Simulation summary

According to r²SCAN+rVV10, SiHCl3 on clean β-Si3N4(0001) (coverage 0.67 per nm², reacted: split into SiHCl2 (on N and Si) and Cl (on Si), 1 Si-Cl bond opened) (remark: not checked against measurements; the surface is metastable, as it has a lower form; other products may be lower) has a reactive adsorption energy relative to the gas-phase molecule (negative = exothermic) of -3.94 eV.